| crystal | system | functional | remark | height of Mg above the clean surface's top atoms [Å] | displacement of Mg from the lattice site [Å] | distance from Mg to the nearest Si [Å] | distance from Mg to the nearest Ti [Å] | Bader charge of Mg [e] | largest displacement of a host atom [Å] |
|---|---|---|---|---|---|---|---|---|---|
| Mg in place of one Si atom 0.3 Å below the Si-terminated C49-TiSi2(021) surface | axes a < c < b | rev-vdW-DF2 | the real surface would probably be partly covered by its own adatoms | 0.15 | 0.51 | 2.82 | 2.91 | 1.18 | 0.15 |